DFT results

compound; symmetry; theory; remark; ΔEf [eV atom⁻¹]
HfZrPd2Ge2; Pmn2_1, orthorhombic; GGA-PBEsol; -; -0.9
W4ReMo3Sn4; Amm2, orthorhombic; SevenNet-l3i5 (machine-learned potential); -; 0.1
ZrTa2SiC4; P3m1, trigonal; PET-OMat-S (machine-learned potential); -; 0.0
AuGaSe2; I-42m, tetragonal; r2SCAN+D3(BJ)-ATM+SOC; doubtful: it includes the strain energy of another functional's geometry; -0.4